Crystal, Method, Remark, Harmonic specific heat at 500 K [J/(g K)], Harmonic specific heat at 600 K [J/(g K)]
a-Ge0.29Sn0.27In0.23Zn0.21O1.68, r2SCAN+rVV10, a learned potential made the glass, 0.494, 0.511